Calculated properties

r2SCAN+rVV10 run on low-cristobalite SiO2(101) (single-silanol coverage: 4.9 nm⁻²), band of the rock of CH2 bonded to two C (the higher in wavenumber of 2 such; one mode per cell) at the reacting site after the step Ru(chd)(CO)3 → Ru(chd)(CO)2* + CO (chd = 1,3-cyclohexadiene), simulation cell of 1.6 nm² (remark: not checked against measurements; the product may have lower forms) finished: per-cell infrared absorption intensity for light polarized normal to the surface = 0.0 km/mol
r2SCAN+rVV10 run on amorphous InGaZnO4 with 6.9 OH/nm², band of the Si-H stretch of SiH2 bonded to N and O (the higher in wavenumber of 2 such; one mode per cell) at the reacting site before the step O-SiH2(NEt2)* + H2O → O-SiH2(OH)* + HNEt2 (earlier: SiH2(NEt2)2 binds at O-H and loses NEt2 as HNEt2), simulation cell of 1.2 nm² (remark: not checked against measurements; one small patch, and a learned potential made the glass) finished: per-cell infrared absorption intensity for light polarized normal to the surface = 0.9 km/mol
rev-vdW-DF2 run on bare Ir(111), band of the C-C stretch of CH3 bonded to C (mixed with the bend of CH bonded to two C and Ru; one mode per cell) at the reacting site after the step Ru(EtCp)2 → C14H17Ru* + H* (Ru(EtCp)2 dissociates at a C-H bond of an ethyl's CH3), 1.0 nm² cell (remark: not checked against measurements; the product may have lower forms) finished: per-cell infrared absorption intensity for light polarized normal to the surface = 0.0 km/mol
DFT (PBEsol) run on (OH + H)/Si(100)-(2×1) with one pair on every dimer and all pairs oriented alike along the row, band of the bend of SiH bonded to three Si (2 modes per cell) at the reacting site before the step O-H* + HfCl4 → O-HfCl3* + HCl, simulation cell of 1.2 nm² (remark: not checked against measurements) finished: per-cell infrared absorption intensity for light polarized normal to the surface = 0.6 km/mol